Formula; Space group; Theory; Result
Ba2BiMnO6; Fm-3m; r2SCAN+U; states at Fermi level with spin-orbit coupling 0.08 per eV per atom
SrSc2Pt3; P4/mmm; r2SCAN; states at Fermi level with spin-orbit coupling 0.56 per eV per atom
ZrNi2Au; I-4m2; r2SCAN; states at Fermi level with spin-orbit coupling 0.30 per eV per atom
Pt5SnP; P4/mmm; r2SCAN; states at Fermi level with spin-orbit coupling 0.37 per eV per atom
MgNi2IrC; P4/mmm; r2SCAN; "states at Fermi level with spin-orbit coupling 0.33 per eV per atom; cohesive energy with spin-orbit coupling 5.09 eV/atom"
Y3Os; Pnma; r2SCAN; "states at Fermi level with spin-orbit coupling 0.73 per eV per atom; cohesive energy with spin-orbit coupling 5.23 eV/atom"
Fr4Rb3F8; C2/m; r2SCAN; states at Fermi level with spin-orbit coupling 0.52 per eV per atom
Ca2MgAu3Zn4; P-4m2; r2SCAN; states at Fermi level with spin-orbit coupling 0.42 per eV per atom
PtAu15; P-6m2; r2SCAN; states at Fermi level with spin-orbit coupling 0.38 per eV per atom
Ca2YSnN; P4/mmm; r2SCAN; states at Fermi level with spin-orbit coupling 0.03 per eV per atom
Cr3RhTe8; R-3m; r2SCAN+rVV10; states at Fermi level with spin-orbit coupling 0.40 per eV per atom
WMoNiRu; Pmmm; r2SCAN; states at Fermi level with spin-orbit coupling 0.62 per eV per atom
LaInBi2; P4/mmm; r2SCAN+rVV10; states at Fermi level with spin-orbit coupling 0.50 per eV per atom
La12Ni6Te; Im-3; r2SCAN; states at Fermi level with spin-orbit coupling 1.21 per eV per atom
Mn4SnSe8; R-3m; r2SCAN; states at Fermi level with spin-orbit coupling 0.44 per eV per atom
BaRhInSn; R3m; r2SCAN; states at Fermi level with spin-orbit coupling 0.60 per eV per atom